Calculated properties

| Compound | Case | Theory | Remark | Result |
|---|---|---|---|---|
| rearranged form of amorphous Al2O3 with F | recoil ejection of Al from the surface, kick along the outward normal to the Al atom, which has 3 Al-O and 1 Al-F bonds to the surface and lies 2.74 Å below the highest atom, 1.11 nm² cell at 0 K, one trajectory after a recoil of 20.64 eV | r²SCAN molecular dynamics | a learned potential made the glass | upward displacement of the Al atom at 40.81 fs 3.57 Å; upward displacement of the Al atom at 48.31 fs 4.01 Å; upward displacement of the Al atom at 57.94 fs 4.55 Å; upward displacement of the Al atom at 68.18 fs 5.09 Å |
| surface obtained by adding 7.3 O atoms per nm² to bare Al(111) | recoil ejection of Al from the surface, kick along the outward normal to the Al atom, which has 8 Al-Al and 2 Al-O bonds to the surface and lies 0.70 Å below the highest atom, 0.83 nm² cell at 0 K, one trajectory after a recoil of 7.078 eV | r²SCAN molecular dynamics | - | upward displacement of the Al atom at 7.66 fs 0.54 Å; upward displacement of the Al atom at 15.56 fs 1.07 Å; upward displacement of the Al atom at 22.34 fs 1.52 Å; upward displacement of the Al atom at 31.13 fs 2.05 Å; upward displacement of the Al atom at 41.13 fs 2.59 Å; upward displacement of the Al atom at 50.77 fs 3.03 Å |